DFT results

amorphous Ga-Zn oxide (Ga:Zn = 1:2), H atom (neighbours Zn at 1.68 Å (which has 3 O), Zn at 1.85 Å (4 O); nearest O at 2.51 and 2.54 Å) with the most spin in its sphere at interstitial H (charge 0; as H on metal; nearest metals Zn at 1.7 Å, Zn at 1.9 Å, Ga at 2.9 Å, Zn at 3.6 Å and Ga at 3.7 Å) / r²SCAN (remark: a learned potential made the glass; the structure isn't a minimum in HSE06; this form is never the stable one in HSE06) / s contribution to the local spin moment in the PAW sphere 0.167 electrons
BuOH adsorbed on hydroxylated α-Al2O3(0001), with 15.3 bridging OH per nm², coverage 0.73 per nm², intact / ωB97M-V//r2SCAN+rVV10 (remark: not checked against measurements) / adsorption energy, defined as E(adsorbate/surface) − E(surface) − E(free adsorbate) -0.94 eV
Ge-Ge bond breaking by HF in aqueous germanium etching (cluster model GeF3-GeH3), with 3 extra explicit water molecules and 1 M etchant, via an associative route other than the lowest route identified / PBE0-D3(BJ)/SMD//B3LYP-D4 (remark: this method missed its lab check; ωB97M-V's barriers for Ge and SiGe are far above those from measured etch rates) / Gibbs energy of activation at 25 °C taken as the largest increase from the reactants or any preceding minimum 188.9 kJ mol⁻¹
gas-phase ion-pair formation e⁻ + SiH3(vinyl) → SiH2(vinyl)⁺ + H⁻ + e⁻ / B2GP-PLYP-D3(BJ)//ωB97X-D3(BJ) (remark: not checked against measurements) / thermochemical onset at 0 K 10.30 eV
gas-phase abstraction Ru(C6H6)(chd) + NH2 → Ru(cyclo[CH2CHCHCHCHCH])(C6H6) + NH3, chd: 1,3-cyclohexadiene / ωB97M-V//ωB97X-D3(BJ) (remark: this method missed its lab check on transition metals' reaction enthalpies) / 298 K reaction enthalpy -94.2 kJ mol⁻¹ / ΔG_rxn (100 °C, 1 bar) -95.7 kJ mol⁻¹ / ΔG_rxn (200 °C, 1 bar) -96.1 kJ mol⁻¹ / ΔG_rxn (300 °C, 1 bar) -96.6 kJ mol⁻¹ / ΔG_rxn (400 °C, 1 bar) -97.1 kJ mol⁻¹
gaseous MnO2Cl, name: chlorodioxomanganese / binary-encounter-Bethe (BEB) theory on Hartree-Fock orbitals with an ωB97M-V threshold (remark: not checked against measurements; its ionization threshold is unsure; Hartree-Fock's electronic state may differ from DFT's; a ground state's spin is unsure) / total electron ionization cross section at 100 eV 7.86 Å² / total electron ionization cross section at 200 eV 6.76 Å² / total electron ionization cross section at 500 eV 4.29 Å² / total electron ionization cross section at 1000 eV 2.69 Å²
FeSi-type PdGa, r2SCAN-optimized geometry / r²SCAN / vF (Fermi-surface average) 7.23 ×10⁵ m/s
monoclinic HfO2, Ni_Hf center, charge 0, spin 1, about C1 symmetry, nucleus: Ni with 6 O at 1.86 to 2.18 Å, part of the defect and with the most spin / DD-PBE0 on HSE06 geometries (remark: not checked against measurements; the ground state is unsure) / eQV_zz/h for ⁶¹Ni -32.4 MHz
gaseous SiH2(NH2), name: amidodihydridosilicon / ωB97M-V without VV10//ωB97X-D3(BJ) (remark: not checked against measurements) / mean static electronic polarizability volume α′ 6.58 Å³
Co(CH2CHCH2)* → Co* + CH2CHCH2* on the Al/Co-terminated (110) surface of CoAl / optB88-vdW//rev-vdW-DF2 (remark: the same calculation in rev-vdW-DF2 missed its lab check; the program warned about an electronic state; the saddle has no imaginary mode on a rigid slab) / reaction barrier measured from the adsorbed reactant 0.74 eV
AlN(0001) with three NH2 and one NH3 per four surface Al atoms, reaction NH2* + butanal → N=C4H8* + H2O, at a gas pressure of 10 Pa, in a 1.00 nm² simulation cell / transition-state theory on optB88-vdW//r2SCAN+rVV10 (remark: r2SCAN+rVV10 missed its lab check on sticking probabilities; a higher saddle may lie on the way; a lower path may exist; a lower, reacted state exists; other bonds change too; the polar slab has an unscreened field; with estimated vibrations) / log10 of the site-normalized net reaction rate in s⁻¹ at 150 °C, with competing channels neglected -20.6 / log10 of the site-normalized net reaction rate in s⁻¹ at 250 °C, with competing channels neglected -17.0 / log10 of the site-normalized net reaction rate in s⁻¹ at 350 °C, with competing channels neglected -14.5 / log10 of the site-normalized net reaction rate in s⁻¹ at 450 °C, with competing channels neglected -12.7
short-circuited Pt(001)/BaTiO3(001)/Pt(001) capacitor with a tetragonal P4mm film, 17 cation planes with TiO2 outermost, ε_biaxial = -3%, Pt in the fcc structure strained to the film's in-plane cell, sharp-interface monodomain model / PBEsol on r2SCAN+rVV10 geometries (remark: not checked against measurements; a band edge is near the Fermi level in r2SCAN+rVV10, so carriers may spill into the film) / normal component of the electric field within the film (negative if directed against the polarisation) -1.8 MV/cm
InGaZnO4 (amorphous), O atom (bonded to 1 In and 2 Ga; 2.57 Å from the defect) at an O vacancy holding one H (charge -1; as H on metal; the missing O was bonded to 1 In, 1 Ga and 2 Zn; nearest metals Ga at 1.7 Å, Zn at 2.0 Å, Zn at 2.4 Å, In at 3.1 Å and Ga at 3.2 Å) / HSE06 on r2SCAN geometries (remark: such values missed their lab check; a learned potential made the glass; it may ionize in a larger cell; metals trap two of the electrons, and in HSE06 such forms are almost never as stable as charge +1) / ¹⁷O QCC (C_Q) 4.41 MHz
dissociative (e,2e) ionization of gas-phase VO(OH)3 to OH⁺ and neutral VO(OH)2 / CCSD(T)//ωB97X-D3(BJ) (remark: not checked against measurements; some of this molecule's thresholds have a large triples correction) / thermochemical onset at 0 K 17.17 eV
the aqueous cleavage of the Ge-Si bond of Ge(SiH3)(OH)2-SiH3 (a cluster model of SiGe) by water (helped by H3PO4), 3 further explicit waters, etchant at 1 mol/L, an alternative to the lowest path found, direct path with no adduct / PBE0-D3(BJ)/SMD//B3LYP-D4 (remark: this method missed its lab check; ωB97M-V's barriers for Ge and SiGe are far above those from measured etch rates) / Gibbs energy of activation at 25 °C taken as the largest increase from the reactants or any preceding minimum 166.9 kJ mol⁻¹
pair of neutral Ca and Co atoms in vacuum, unrestricted formalism, lowest electronic state obtained / scalar-relativistic r2SCAN / net number of unpaired electrons at 0.2 Å 3 / net number of unpaired electrons at 0.25 Å 1 / net number of unpaired electrons at 0.3 Å 1 / net number of unpaired electrons at 0.35 Å 1 / net number of unpaired electrons at 0.4 Å 3 / net number of unpaired electrons at 0.45 Å 3
alpha-quartz SiO2, Vac_O–Zr_Si pair, charge +1, spin 1/2, about C1 symmetry, nucleus: Si with 3 O at 1.58 to 1.59 Å, with the most spin / PBEsol on HSE06 geometries (remark: this charge is never the stable one; the isotropic part lacks core polarization) / Si-29 contact hyperfine constant -379 MHz / ²⁹Si anisotropic hyperfine parameter b (with A∥ = a + 2b) -28.6 MHz
pristine Mo(110), inhibitor layer of hexamethyldisilazane (bound by SiMe3(NHSiMe3) → SiC3H10N* + SiC3H9*), slab cell with a surface area of 1.54 nm² / RPBE//r2SCAN+rVV10 (remark: r2SCAN+rVV10 missed its lab check on layers' densities and losses) / reaction energy per molecule for raising the grafting density from 0 to 0.7 nm⁻² -0.23 eV / reaction energy per molecule for raising the grafting density from 0.7 to 1.3 nm⁻² 0.05 eV / reaction energy per molecule for raising the grafting density from 1.3 to 2 nm⁻² 5.04 eV
gamma-InSe (R3m), interstitial Mo / r2SCAN+rVV10 (remark: the spin is unsure; a lower state may be missing; this charge state isn't settled) / local magnetic moment on the Mo atom in charge state +3, within its PAW sphere 2.54 μ_B / local magnetic moment on the Mo atom in charge state +2, within its PAW sphere 3.02 μ_B / local magnetic moment on the Mo atom in charge state +1, within its PAW sphere 3.39 μ_B
borophosphosilicate glass with three B and two P to 14 Si (modelled as Si28B6P4O75), one triplet O2 molecule, at one cell's bottleneck, in a ring of 5 Si, 1 B, 1 P and 7 O atoms, centred 2.21 Å from the nearest atom of the undisturbed glass, closest contact O to B 2.46 Å / r2SCAN+rVV10 (remark: not checked against measurements; the glass is a bond-switching model; the search can miss sites where the gas takes an electron or reacts) / ETS − E_gas for permeation (TS: highest point of the easiest path through the glass, gas: free-gas reference state) 0.36 eV / diffusion barrier (highest point on the lowest-barrier path through the glass, relative to the lowest-energy site) 0.66 eV / change in the permeation barrier due to zero-point motion 0.05 eV
hexagonal ZrPtGa (P-62c, #190), r2SCAN-optimized geometry / HSE06 + Boltzmann transport with a constant relaxation time (remark: the same calculation in r2SCAN missed its lab check on Hall coefficients for a constant mean free path; so anisotropic that a polycrystal's value can lie far from the mean) / ordinary Hall coefficient R0 at 295 K in a weak field parallel to a (negative for electron-like carriers) -7.20 ×10⁻¹⁰ m³/C / ordinary Hall coefficient R0 in the low-field limit (T = 295 K, H ∥ c, negative for electrons) -11.4 ×10⁻¹⁰ m³/C / direction-averaged initial slope dρ_H/dB of the ordinary Hall resistivity at 295 K (negative if electron-like) -8.59 ×10⁻¹⁰ m³/C
a-InGaZnO (In:Ga:Zn = 1:3:2), Ga atom (with a share of the trapped electrons; neighbours O at 1.87, 1.91 and 1.97 Å; nearest metal Ga at 2.54 Å; 3.46 Å from the defect) at interstitial H (charge -1; as a hydroxyl; nearest metals Ga at 2.4 Å, In at 2.7 Å, In at 2.8 Å, Ga at 3.1 Å and Zn at 3.4 Å) / r²SCAN (remark: a learned potential made the glass; metals trap two of the electrons, and in HSE06 such forms are almost never as stable as charge +1) / change in atomic-sphere s occupancy Δns (same atom, with the defect minus without) 0.10
hexagonal Co (P63/mmc, #194), free-standing (11-20) slab, 0.49 nm thick,, [1-100] transport, 4 ML slab, 300 K / r2SCAN on rescaled PBEsol geometries (remark: not checked against measurements) / ballistic Landauer conductance per unit width at μ − EF = -0.2 eV 7.60 G₀/nm / ballistic Landauer conductance per unit width at μ − EF = -0.1 eV 7.65 G₀/nm / ballistic Landauer conductance per unit width at μ − EF = +0.1 eV 6.89 G₀/nm / ballistic Landauer conductance per unit width at μ − EF = +0.2 eV 7.90 G₀/nm
interstitial H in non-crystalline In-Ga oxide of metal ratio In:Ga = 1:5, Fermi level at the conduction band edge, relative to ½H2 / DD-PBE0 (remark: a learned potential made the glass; the activation energy is too high, to judge by measurements) / σ over samples of min E_f + Em (long-range), charge +1 0.08 eV